Within r2SCAN+rVV10, Ba₄Pt₂Bi₅ (P2/m) is found to have a colour CIELAB (L*) of 73, a colour CIELAB (a*) of 0.00, a colour CIELAB (b*) of 2 and a colour CIELAB (C*) of 2.
Within r2SCAN, ScMoB4 (P6/mmm) is found to have a colour CIELAB (L*) of 79, a colour CIELAB (a*) of 0.00, a colour CIELAB (b*) of 0.00 and a colour CIELAB (C*) of 0.00.
Within r2SCAN, La₂Cu₄Al₃Sn (P-4m2) is found to have a colour CIELAB (L*) of 77, a colour CIELAB (a*) of -2, a colour CIELAB (b*) of 2 and a colour CIELAB (C*) of 3.
Ba₃Sn₄Bi₄ (Immm) was studied in r2SCAN+rVV10, where its colour CIELAB (L*) equals 78, its colour CIELAB (a*) equals 0.00, its colour CIELAB (b*) equals 1 and its colour CIELAB (C*) equals 1.
Zr₂GaSb₃ (P-4m2) was studied in r2SCAN, where its colour CIELAB (L*) equals 73, its colour CIELAB (a*) equals 0.00, its colour CIELAB (b*) equals -5 and its colour CIELAB (C*) equals 5.
Sr₂CoAuN (P4/mmm) was studied in r2SCAN, where its colour CIELAB (L*) equals 67, its colour CIELAB (a*) equals -5, its colour CIELAB (b*) equals -2 and its colour CIELAB (C*) equals 5.
Within r2SCAN, CrFe₄Rh₅ (P4/mmm) is found to have a colour CIELAB (L*) of 82, a colour CIELAB (a*) of -1, a colour CIELAB (b*) of 0.00 and a colour CIELAB (C*) of 1.
ScZr4Zn (C2/c) was studied in r2SCAN, where its colour CIELAB (L*) equals 81, its colour CIELAB (a*) equals 1, its colour CIELAB (b*) equals 3 and its colour CIELAB (C*) equals 3.
Within r2SCAN, YFe₅ (F-43m) is found to have a colour CIELAB (L*) of 82, a colour CIELAB (a*) of 2, a colour CIELAB (b*) of 2 and a colour CIELAB (C*) of 3.
GdScZn₄ (P6/mmm) was studied in r2SCAN, where its colour CIELAB (L*) equals 75, its colour CIELAB (a*) equals 4, its colour CIELAB (b*) equals 5 and its colour CIELAB (C*) equals 7.
Within r2SCAN, VRh5Zn2 (I4/mmm) is found to have a colour CIELAB (L*) of 87, a colour CIELAB (a*) of 0.00, a colour CIELAB (b*) of -2 and a colour CIELAB (C*) of 2.
Within r2SCAN, Y₄GeSiS₂ (I-4m2) is found to have a colour CIELAB (L*) of 66, a colour CIELAB (a*) of 1, a colour CIELAB (b*) of 0.00 and a colour CIELAB (C*) of 1.